Simulation summary

According to PBE, MoN (No. 194) (+2% biaxial strain in the (0001) plane) has a density of states within about 0.2 eV of the Fermi level of 0.433 states/eV per atom, an energy relative to the unstrained cell of 16.45 meV/atom and a mean in-plane stress, positive in tension of 12.70 GPa.
At the GFN1-xTB (tight binding) level, ordered W₀.₅Mo₀.₅S₁.₇₅Se₀.₂₅ (No. 156) (at 2 GPa) (remark: doubtful: it relaxed to a cell whose proportions differ from the given one's by over 8%) shows a volume of 17.0 Å³ per atom.
At the MS2 level, CaP6 (Pm-3m) shows a density of states within about 0.2 eV of the Fermi level of 0.424 states/eV per atom.
At the PBE level, NaAsSeTe (R3m) (remark: doubtful) shows a hole mass (harmonic mean over directions) of 0.517 m_e.
At the PBEsol level, HfTiO4 (P4/nbm) shows a volume of 10.2 Å³ per atom.
According to PBEsol, NiTi₂ (No. 225) (remark: without LO-TO splitting) has a top optical phonon of 260 cm⁻¹.
At the HSE06 level, a 2D slab of HfSnS₂Se₂ (+3% biaxial strain in its plane) shows an electron affinity of 6.33 eV.
According to PBEsol, collapsed tetragonal LaFe₂As₂ (remark: without LO-TO splitting) has a top optical phonon of 329 cm⁻¹.